Calculated properties

crystal, case, functional, remark, A_iso(²⁹Si) [MHz], axial spin-dipolar term b of the ²⁹Si A-tensor (A∥ = a_iso + 2b) [MHz]
Si, "interstitial Cr atom (Cr_i), charge +1, spin 5/2, about Td symmetry, nucleus: Si with 4 Si at 2.36 Å, 6.09 Å from the atom with the most spin, mean of 24 alike", PBEsol on HSE06 geometries, the isotropic part lacks core polarization, -0.98, -0.16
4H-SiC, "B-C pair (B_Si–C_i), 4H polytype, charge 0, spin 1/2, on the hexagonal site of Si, about Cs symmetry, nucleus: Si with 4 C at 1.87 to 1.94 Å, 2.94 Å from the atom with the most spin, mean of 2 alike", PBEsol on HSE06 geometries, the isotropic part lacks core polarization, -82.7, -5.27